DFT results

| formula | space group | functional | cell volume per atom [Å³/atom] |
|---|---|---|---|
| Ni₂RbCs₃O₄ | Amm2 | BEEF-vdW | 27.5 |